formula & theory & remark & result \\
\hline
Ge-doped stepped Ir(211) (one dopant atom on the Ir site 4.6 Å below the surface) & rev-vdW-DF2 & - & vertical offset of Ge above the highest atoms of the clean substrate -4.59 Å; off-site displacement of Ge 0.01 Å; shortest Ge–Ir distance 2.71 Å; partial charge on Ge from Bader analysis 0.67 e; Δr$_{max}$ (host atoms) 0.04 Å \\
one Ge atom filling a monovacancy 3.9 Å beneath the Pd(100) surface & rev-vdW-DF2 & - & vertical offset of Ge above the highest atoms of the clean substrate -3.86 Å; off-site displacement of Ge 0.02 Å; shortest Ge–Pd distance 2.72 Å; partial charge on Ge from Bader analysis 0.57 e; Δr$_{max}$ (host atoms) 0.04 Å \\
Ge in place of one Co atom 3.0 Å below the Co/Si-terminated CoSi(100) surface & rev-vdW-DF2 & metastable, as a structure with a displaced host atom lies over 1 eV lower & vertical offset of Ge above the highest atoms of the clean substrate -2.74 Å; off-site displacement of Ge 0.34 Å; shortest Ge–Co distance 2.41 Å; shortest Ge–Si distance 2.50 Å; partial charge on Ge from Bader analysis 0.09 e; Δr$_{max}$ (host atoms) 0.53 Å \\
Ge-doped stepped Rh(211) (one dopant atom on the Rh site 0.7 Å below the surface) & rev-vdW-DF2 & - & vertical offset of Ge above the highest atoms of the clean substrate -0.66 Å; off-site displacement of Ge 0.09 Å; shortest Ge–Rh distance 2.59 Å; partial charge on Ge from Bader analysis 0.41 e; Δr$_{max}$ (host atoms) 0.09 Å \\